First-principles data

1. Cl⁻ formation from gaseous AlClBr2 by electron-induced ion-pair dissociation, leaving AlBr2⁺: ωB97M-V//ωB97X-D3(BJ) (remark: not checked against measurements) 0 K thermochemical threshold energy 8.84 eV
2. Cu (Fm-3m), in uniaxial strain normal to (100), lateral lattice held: r²SCAN deformation energy ΔE at 1.2% strain in tension 1.1 meV/atom, deformation energy ΔE at 3% strain in tension 6.2 meV/atom, deformation energy ΔE at 6% strain in tension 23.4 meV/atom, deformation energy ΔE at 9% strain in tension 49.8 meV/atom, deformation energy ΔE at 12% strain in tension 83.9 meV/atom, deformation energy ΔE at 15% strain in tension 124.4 meV/atom
3. elementary step CO2* → CO* + O* on O-covered Ru(10-15) with 8.9 preadsorbed O atoms per nm², supercell area of 1.35 nm²: harmonic transition-state theory on r²SCAN+rVV10//rev-vdW-DF2 (remark: the same calculation in rev-vdW-DF2 missed its lab check on clean surfaces' barriers; the barrier may be too high, as the path starts above the reactants' lowest state; the layer rearranges into a higher form than its reference, and a lower one may exist; the search may have missed a lower arrangement of the layer) log10(kf/s⁻¹) at 200 °C 0.8, log10(kf/s⁻¹) at 300 °C 2.7, log10(kf/s⁻¹) at 400 °C 4.0, decadic logarithm of the reactive sticking coefficient at 300 °C in the absence of blocking by the layer -7.7
4. the aqueous cleavage of the Si-O bond of Si(OH)3-OC2H5 (a cluster model of deposited SiO2) by F⁻, 3 further explicit waters, etchant at 1 mol/L, associative path: r²SCAN-D4/SMD//B3LYP-D4 (remark: this method missed its lab check) ΔG(separated reactants → reactant complex) at 25 °C 3.4 kJ mol⁻¹, ΔG_TS1 relative to the sum of the isolated reactants (Si–F bond making, T = 25 °C) 34.3 kJ mol⁻¹, Gibbs free energy of the intermediate (adduct) relative to the separated reactants at 25 °C 21.6 kJ mol⁻¹, Gibbs free energy of TS2 (Si–O bond cleavage with 2 H transfers) relative to the separated reactants at 25 °C 62.4 kJ mol⁻¹, product-complex free energy at 25 °C, referenced to the free reactants 14.7 kJ mol⁻¹
5. zincblende cadmium monosulfide, Ru_i center: HSE (remark: a lower state may be missing; less sure for a partly filled d or f shell; a charge may not be stable; this method missed its lab check) (2+/3+) charge transition level above the VBM 0.08 eV, (2+/3+) charge transition level below the CBM 2.03 eV
6. interstitial O in amorphous In-Ga-O with an In/Ga atomic ratio of 1/1, charge -2, as an oxide ion, with O bonded to Ga at 1.98 Å, Ga at 2.00 Å, In at 2.08 Å: r²SCAN (remark: a learned potential made the glass) largest harmonic vibrational wavenumber with only the defect atoms free to move 561 cm⁻¹, Bader charge on that O atom -1.30 e
7. a-InGaZnO4 (cooling rate 270 K/ps), O atom (neighbours Ga at 1.79 Å (which has 4 O), Ga at 1.82 Å (4 O), In at 2.55 Å (4 O); 2.3 Å from the defect) at an O vacancy (charge 0; the missing O was bonded to 2 In and 1 Ga; nearest metals In at 1.0 Å, In at 2.2 Å, Ga at 2.9 Å, Ga at 3.4 Å and Zn at 3.7 Å): LAK ΔSCF on r²SCAN geometries (remark: not checked against measurements; a learned potential made the glass; the structure isn't a minimum in HSE06) ΔBE(O 1s) relative to the O mean in the defect-free film -0.07 eV
8. amorphous SiO2 surface with an OH density of 4.1 nm⁻², reaction O-H* + HfCp(NMe2)3 → O-Hf(C5H5)(NMe2)2* + HNMe2 (HfCp(NMe2)3 = (cyclopentadienyl)tris(dimethylamido)hafnium) at a full inhibitor layer of butyltrihydroxysilane (bound by Si(nBu)(OH)3 + H* → SiC4H11O2* + H2O; 2.8 per nm²), surface cell area 1.45 nm²: HSE06-D3(BJ)//r²SCAN+rVV10 (remark: not checked against measurements; an unconfirmed saddle; one patch of a glass that a learned potential made; the slab has a lower form) energy of the transition state with respect to the separated reactants 0.30 eV, activation energy Ea referenced to the adsorbed state 1.30 eV, transition-state energy difference between the inhibited and uninhibited surfaces (inhibited − uninhibited, each at its best site) 1.97 eV